formula, space group, case, lab value, functional, remark, formation energy [eV/atom]
ordered RhSi0.5Ge0.5, "Pmc21, #26", -, -, PET-OMAD-S (machine-learned potential), -, -0.7
ordered Zn0.25Hg0.75S0.5Te0.5, "P3m1, #156", -, -, GGA-PBEsol, -, -0.2
Zr3CN, "R-3, #148", -, -, PET-OMat-S (machine-learned potential), -, -1.1
orthorhombic zinc germanium nitride, "Pna21, #33", -, -, MS2, doubtful: it includes the strain energy of another functional's geometry, -0.2
BaAu2, "P6/mmm, #191", -, -, GGA-PBEsol, -, -0.7
Ga2AsN, "Cm, #8", -, -, GGA-PBEsol, -, -0.3
ordered GaTe0.5Se0.25S0.25, "Cm, #8", -, -, r2SCAN+D4, doubtful: it includes the strain energy of another functional's geometry, -0.5
HfSSe, "C2/m, #12", "two-dimensional crystal, thickness 1 layer", -, PBE+D3(BJ), -, -1.4
tetragonal hafnium oxide, -, -, "HfO2 (phase not stated): formation enthalpy -273.6 kcal/mol (298.15 K, combustion calorimetry)", r²SCAN, doubtful: it includes the strain energy of another functional's geometry, -3.9
BiSbSeS2, -, two-dimensional crystal, -, GGA-PBE, -, -0.3
ordered SrAl0.75Ga0.25SiH, "P3m1, #156", -, -, LDA, doubtful: it includes the strain energy of another functional's geometry, -0.6
ordered Sn0.5Si0.5O2, "C2, #5", -, -, MACE-MPA-0 (machine-learned potential), -, -2.2
ordered Ba3Si0.5Ge0.5O5, "I-42m, #121", -, -, GGA-PBE, doubtful: it includes the strain energy of another functional's geometry, -2.6
HfSnO4, "I41/amd, #141", -, -, GGA-PBE, -, -2.4
MgCd2O3, "Cm, #8", -, -, PBE+D3, -, -1.7
Zn2STe, R3m, -, -, GGA-PBEsol, -, -0.5